Computed values

At the RPBE level, cubic Al1 Ni1 (Pm-3m) (under uniaxial strain perpendicular to (110), in-plane lattice parameters fixed) (remark: not checked against measurements; in r2SCAN an instability sets in before the peak) shows an ideal strength with lateral strains fixed at zero (first peak in true stress) of 24.3 GPa and an engineering tensile strain at peak stress of 21 %.